Simulation summary

As2 Bi1 Zn4 in P1, #1 was studied in PBEsol, where its density of states within about 0.4 eV of the Fermi energy equals 0.258 states/eV per atom.
Within PBEsol, Co2 Ir1 Ni1 in P4/mmm, #123 is found to have an elastic stiffness c12 of 182.7 GPa, an elastic stiffness c13 of 184.6 GPa, an elastic stiffness c33 of 348.6 GPa, an elastic stiffness c44 of 167.2 GPa, a largest local spin magnetic moment μ_spin of 1.544 μB and a MAE per atom (> 0 for easy axis) of -0.139 meV per atom.
Within r2SCAN+rVV10+SOC, SrPdPb3 in I4mm is found to have a cell volume per atom of 28.6 Å³/atom.
Within r2SCAN, MnCoSi in P-62m (remark: doubtful: it includes the strain energy of another functional's geometry) is found to have an E_f of -0.42 eV per atom.
Within RPA@r2SCAN, ZnN4H8Cl2 in C2/m is found to have an E_f of -0.37 eV per atom.
Within v2-sregTM, Ga1 O4 Os1 in P2_1/c, #14 ((100)-plane biaxial strain: +1%) is found to have a density of states within about 0.4 eV of the Fermi energy of 0.551 states/eV per atom.
Within MACE-MPA-0 (machine-learned potential), Co1 Cu5 Pt1 in R3m, #160 is found to have an E_f of 0.03 eV per atom.
Au2 Ba4 Bi1 P1 in Pmmm, #47 was studied in MACE-MPA-0 (machine-learned potential), where its frequency of the lowest Γ-point optical mode (negative values denote imaginary frequencies) equals 28.32 cm⁻¹.
C8 Cr3 Hf2 Ta3 in P2/m, #10 ([001] axis strained uniaxially by +4.5%) was studied in BEEF-vdW, where its net magnetic moment μ equals 0.20 μB/atom.
Within HISS+SOC, Ga2 Ni3 Sc1 in P6_3/mmc, #194 ([0001] axis strained uniaxially by -2%) is found to have a density of states within about 0.4 eV of the Fermi energy of 0.306 states/eV per atom.
Ga4CO4 in Cmc21 (on the lattice of Al4CO4) was studied in TPSS, where its calculated lowest direct bandgap equals 3.158 eV.
Ga3 Ir4 Zn1 in R-3m, #166 was studied in PBEsol, where its cell volume per atom equals 13.6 Å³/atom.
Cu2 Hg1 O4 Si1 in Pmn2_1, #31 was studied in HSE06, where its calculated energy gap equals 0.23 eV.
Within MACE-MPA-0 (machine-learned potential), Ir1 Mn3 in I4/mmm, #139 ((001)-plane biaxial strain: +1.2%) is found to have a cell volume per atom of 12.4 Å³/atom.
Cd1 Mg1 Rh8 Si2 Zn4 in I4/mmm, #139 was studied in mTASK, where its density of states within about 0.4 eV of the Fermi energy equals 0.286 states/eV per atom.
MnPd2In in Fm-3m (+2% biaxial strain in the (001) plane) was studied in r2SCAN, where its net magnetic moment μ equals 1.11 μB/atom.
As2 S1 Se2 in C2/m, #12 (under 0.5 GPa) was studied in rev-vdW-DF2, where its cell volume per atom equals 22.6 Å³/atom.
Experiment gives Ga0.5In0.5As (alloy) a band gap of 0.8 eV (polycrystal, 100 K, direct, n = 5e16 to 2.5e18 cm-3, photoconductivity). As2 Ga1 In1 in P3m1, #156 ((10-10)-plane biaxial strain: +2.4%) was studied in r2SCAN, where its calculated energy gap equals 0.00 eV.
Ba3 Cd1 O4 in Cmmm, #65 (constrained to the Ba3SrO4 lattice) was studied in HSE06 (remark: doubtful), where its directionally averaged hole effective mass (harmonic mean) equals 0.948 m₀.
C10H8N2 in P2_1/c, #14 ([001] axis strained uniaxially by +1%) was studied in HSE06+D3, where its maximum distance from N to its first-shell neighbors equals 1.169 Å.
Bi1 Co1 Ga1 In1 La1 in P1, #1 was studied in HSE06 (remark: doubtful: it includes the strain energy of another functional's geometry), where its relative energy E_rel (reference: Pmmm ordering) equals 60.49 meV per atom.
Ag1 Au3 Sb1 in C2/c, #15 was studied in HSE06, where its E_f equals 0.02 eV per atom.
Sr3MoS6 in C2/m was studied in r2SCAN, where its cell volume per atom equals 25.7 Å³/atom.
La1 Pt1 Si1 Sn2 in I4mm, #107 was studied in OFR2, where its E_f equals -0.72 eV per atom.
C28H14Cl2N4 in P-1 (+0.75% biaxial strain in the (001) plane) was studied in CAM-B3LYP (remark: doubtful: the k-mesh, or the interpolation on it, may be too coarse), where its calculated lowest direct bandgap equals 1.739 eV.
Within PBEsol, Ag3 La4 Pd1 in Pmm2, #25 is found to have a frequency of the lowest Γ-point optical mode (negative values denote imaginary frequencies) of 20.06 cm⁻¹.
Eu2MgZnAl6 in C222 (+3% biaxial strain in the (100) plane, other dimensions held) was studied in PET-OMat-S (machine-learned potential), where its elastic strain energy equals 15.26 meV per atom and its mean in-plane stress (negative in compression) equals 3.530 GPa.
Within optB88-vdW, Mo1 Pt1 Ti2 in P4/mmm, #123 is found to have a Poisson's ratio (Voigt–Reuss–Hill average) of 0.396, a polycrystalline longitudinal sound velocity of 4.904 km/s, a transverse sound velocity vt of the polycrystalline aggregate of 2.038 km/s and an elastic Debye temperature θD of 273.6 K.
P1 S1 Sb1 in P4/nmm, #129 was studied in r2SCAN+D3(BJ), where its density of states within about 0.2 eV of the Fermi energy equals 0.237 states/eV per atom.
Within PBEsol, LiNbO3-type ZnSnO3 in R3c (+1.2% uniaxial strain along [1-100]) is found to have a cell volume per atom of 11.4 Å³/atom.
Within r2SCAN, Al1 Cl6 Fr2 K1 in Fm-3m, #225 is found to have a median optical transition energy of 11.07 eV.
Within PBEsol, CuAu-ordered Ga2PAs is found to have an a-axis length of 3.923 Å, a cell length c of 5.545 Å, a crystal density of 4.775 g cm⁻³, a mean nearest-neighbor separation of 2.388 Å, a minimum first-shell distance around As of 2.431 Å and a maximum distance from As to its first-shell neighbors of 2.431 Å.